First-principles data

Within r2SCAN, the (10-10) face of Ti5In in P-62m (13.1 Å film) is found to have a mean nearest-neighbour (NN) spacing of 2.799 Å, a distance between the top and bottom atomic planes of the slab of 11.49 Å and a minimum atomic pair distance r_min of 2.718 Å.